Computed values

optPBE-vdW gives the (010) surface of Ag2ZnIn2S5 (Cm) (4.0 Å film) a valence band maximum below the vacuum level of 5.66 eV.
DFT-PBEsol predicts that BaCdSe2O8 (P-1) has an average volume per atom of 14.5 A^3/atom.
TM predicts that a neutral vanadium vacancy (Vac_V) in UV2 (Fd-3m) (V-rich environment, 24 atoms per supercell) (remark: doubtful: the cell isn't fully relaxed) has a defect formation energy of -0.47 eV.
SevenNet-l3i5+D3(BJ) (machine-learned potential) gives In3Ga2AsNSb3 (P1) an E_form of 0.00 eV per atom.
r2SCAN+rVV10 gives a Sc atom occupying a Lu lattice site (ScLu) in LuCuIn (P31m) (1 of 9 replaced) a DOS within ~0.4 eV of EF of 0.369 states/eV per atom.
vdW-DF3-opt2 predicts that neutral Ti on the Mg site (TiMg) in MgTi5 (P-6m2) (24 atoms per supercell) has a DOS within ~0.4 eV of EF of 1.232 states/eV per atom.
DFT-HSE06 predicts that a (010)-oriented SnGe2Se2Te surface (Cmc2_1) (film thickness 9.1 Å) has a ⟨dNN⟩ of 2.693 Å, an extent of the slab's atomic coordinates along the surface normal of 6.232 Å and a min. internuclear distance of 2.448 Å.
PET-OMat-S (machine-learned potential) predicts that potassium azide (KN3) (R-3m) has an E_form of -0.25 eV per atom. As measured, KN3 (I4/mcm) has a formation enthalpy of -0.33 kcal/mol, or -0.00358 eV/atom.
r2SCAN+SOC gives Sb substituting for P (site 5 of 6) in TaNb3AsP3 (Cm) (1 in 12) a DOS within ~0.4 eV of EF of 0.227 states/eV per atom.
DFT-PBEsol predicts that a (110)-oriented film of La5ScZn4 (about 8 Å thick, with copper in place of the outermost zinc) has a WF of 2.88 eV.
DFT-PBEsol gives a neutral In vacancy (VIn) (next to 1 In and 3 Te) in a sheet of In2TeSe (36 atoms per supercell) a theoretical largest energy gap near the Fermi level of 0.635 eV and a theoretical energy separation between the highest filled and lowest empty states of 0.000 eV.
DFT-HSE06 predicts that a (100)-oriented surface of copper indium telluride (CuInTe2) (Pmn2_1) (film thickness 8.8 Å) has a theoretical energy band gap of 1.32 eV. In experiments on bulk CuInTe2 (chalcopyrite, I-42d), the band gap is 0.95 eV (298 K).
SOGGA predicts that Zr2Co2Sn (P4/mbm) (remark: doubtful: it includes the strain energy of another functional's geometry) has an E_form of -0.50 eV per atom.
mBEEF predicts that the (10-10) surface of Ru3Co (P63/mmc) (9.1 Å film) has a theoretical energy band gap of 0.00 eV.
HISS gives In2Ga3As2Sb3 (Imm2) a theoretical Eg (direct) of 0.580 eV and a hole effective mass mh* harmonically averaged over directions of 0.090 m_e.
vdW-DF2 gives TbPtP (P-6m2) a magnetization M of 1.94 Bohr magnetons per atom.
DFT-HSE06 gives a (10-11)-oriented Nb2Mo3 surface (R-3m) (film thickness 11.2 Å) a theoretical energy band gap of 0.00 eV.
SevenNet-l3i5 (machine-learned potential) gives Ti6Sn2O (P-3m1) a lowest q = 0 optical phonon frequency ν_opt (minus sign if imaginary) of 92.70 cm^-1.
DFT-HSE06 gives a (001)-oriented BaAgSn surface (P2_13) (film thickness 7.3 Å) a theoretical Eg (direct) of 0.627 eV.
OFR2 predicts that IrRhZnAl (F-43m) has a DOS within ~0.2 eV of EF of 0.256 states/eV per atom and an avg. Fermi velocity vF of 8.918 10⁵ m/s.
DFT-r2SCAN gives an Ir atom occupying a W lattice site (IrW) in hP12-tungsten diboride (P6_3/mmc) (1 of 16 replaced) an a-axis length of 3.005 Å, a lattice constant c of 14.03 Å, a mean distance between the dopant and its 10 nearest neighbours of 2.409 Å and a volume change per atom of 0.122 %.
DFT-HSE06 predicts that a Co atom occupying a Zn lattice site (CoZn) in kesterite-type Cu2ZnGeTe4 (1 of 4 replaced) (remark: doubtful: it includes the strain energy of another functional's geometry) has a substitution energy of 0.24 eV.
DFT-PBEsol predicts that neutral Mg on the Ge site (MgGe) in Mg2Rh3Ge2 (R-3m) (relative to the pure elements, supercell of 28 atoms) has a defect formation energy of 0.82 eV.
DFT-HSE06 predicts that the (100) surface of Ta4CoSi (I422) (6.1 Å film) has a theoretical energy band gap of 0.00 eV.